Computed values

MnRhSi (Pnma) / r2SCAN meta-GGA / heat of formation -0.72 eV/atom
NaAsF6 (R-3) / r2SCAN+rVV10 / heat of formation -2.62 eV/atom
CdPbGeAsP (P1) / HSE06 hybrid DFT / heat of formation 0.02 eV/atom
Zn2GeS4 (I-42m) / r2SCAN meta-GGA / heat of formation -0.72 eV/atom
LaP3O9 (C2221) / r2SCAN+rVV10 / heat of formation -2.76 eV/atom
VSe5 (Cmcm) / r2SCAN+rVV10 / heat of formation -0.42 eV/atom
LiY6Ni2 (Immm) / r2SCAN meta-GGA / heat of formation -0.15 eV/atom
Sc11Ge10 (I4/mmm) / r2SCAN meta-GGA / heat of formation -0.89 eV/atom
Sc2AsSe (I41/amd) / r2SCAN meta-GGA / heat of formation -1.76 eV/atom
Sr2SnSe2S2 (Ama2) / r2SCAN+rVV10 / heat of formation -1.61 eV/atom
PtTe2 (P-3m1) / vdW-DF-cx / heat of formation -0.38 eV/atom [lab value: formation enthalpy = -14 kcal/mol, or -0.202 eV/atom (298 K)]
La6PrTe8 (Fm-3m) / r2SCAN+rVV10 / heat of formation -1.83 eV/atom
LiGdCl4 (I41/a) / r2SCAN meta-GGA / heat of formation -2.42 eV/atom
SrCa2O3 (P-3m1) / r2SCAN meta-GGA / heat of formation -3.12 eV/atom
Bi2InS4 (R-3m) / r2SCAN+rVV10 / heat of formation -0.43 eV/atom
Gd3MgO (Pm-3m) / r2SCAN meta-GGA / heat of formation -1.24 eV/atom
TiNiP2 (P63/mmc) / r2SCAN meta-GGA / heat of formation -0.81 eV/atom
Sr4CaO5 (I4/m) / r2SCAN meta-GGA / heat of formation -3.01 eV/atom
TiMoRe2 (Fm-3m) / r2SCAN meta-GGA / heat of formation -0.34 eV/atom
In4SbS3 (I4/mmm) / r2SCAN+rVV10 / heat of formation -0.48 eV/atom
SrAu2Sb2 (P21/m) / r2SCAN+rVV10 / heat of formation -0.57 eV/atom
Pt8Ga2As (P4/mmm) / r2SCAN meta-GGA / heat of formation -0.41 eV/atom
LiCaBi (Pnma) / optB86b-vdW / heat of formation -0.87 eV/atom
BaCo3(P2O7)2 (P21/c) / r2SCAN+U / heat of formation -2.40 eV/atom